Computed values

compound  system  theory  in-plane ⟨Y$_{2D}$⟩ [N/m]
gallium germanium telluride  2D sheet  LDA  105.5